Crystal  Case  Theory  Remark  Result
methylated amorphous SiO2 with 2.8 × 10¹⁴ Si-CH3/cm² and 1.4 × 10¹⁴ OH/cm² (SiOCH model)  reaction OH* + Si(OH)(OtBu)3 → C12H27O4Si* + H2O (Si(OH)(OtBu)3 = tris(tert-butoxy)(hydroxy)silane) at a full inhibitor layer of (dimethylamino)trimethylsilane (bound by SiMe3(NMe2) + H* → SiC3H9* + C2H7N; 0.7 per nm²), 1.45 nm² cell  r2SCAN+rVV10  not checked against measurements; one patch of a glass that a learned potential made; the slab may have a lower form  transition-state energy (relative to the separated reactants) 0.89 eV; activation barrier (from the adsorbed state) 1.83 eV; shift of the transition-state energy by the inhibitor (inhibited less uninhibited surface, each at its best site) 0.50 eV; reaction energy (from the separated reactants to the adsorbed products) 0.47 eV; reaction energy (from the separated reactants to the separated products) 0.31 eV
amorphous HfO2 with 6.7 OH per nm²  Hf(NO3)4 adsorbed on a full inhibitor layer of acetic acid (bound by AcOH + OH* → C2H3O2* + H2O; 6.7 per nm²), 1.19 nm² cell  r2SCAN+rVV10  one patch of a glass that a learned potential made  shortest distance from the molecule's Hf to an inhibitor's O 2.11 Å; height of the precursor's Hf above the undisturbed layer's top heavy atom 1.2 Å; net Bader charge of the adsorbed molecule -0.16 e
amorphous Al2O3 surface bearing 7.2 OH groups per nm²  reaction O-H* + MoCl5 → O-MoCl4* + HCl at a full inhibitor layer of 1,2-ethanedithiol (bound by ethanedithiol + OH* → C2H5S2* + H2O; 2.7 per nm²), 1.11 nm² cell, gas at 10 Pa  transition-state theory on HSE06-D3(BJ)//r2SCAN+rVV10  not checked against measurements; an unconfirmed saddle; one patch of a glass that a learned potential made; the slab has a lower form; with estimated vibrations  log10 of the rate constant of the reaction from the adsorbed state in s⁻¹ (400 °C) -1.7
TiN(111), with a full layer of O in the places of the next N, and H on one O in three, carrying the product of O-H* + Ru(dmbd)(CO)3 → O-Ru(CO)3(dmbd·H)*  reaction Ru(CO)3(dmbd·H)* + H2 → Ru(CO)2(dmbd·H)(H2)* + CO, 0.93 nm² cell, gas at 10 Pa  transition-state theory on rev-vdW-DF2//r2SCAN+rVV10  not checked against measurements; includes a rearrangement of the surface  Arrhenius activation energy of the reaction from the adsorbed state (250 °C) 0.70 eV; log10 of the rate constant of the reaction from the adsorbed state in s⁻¹ (250 °C) 7.2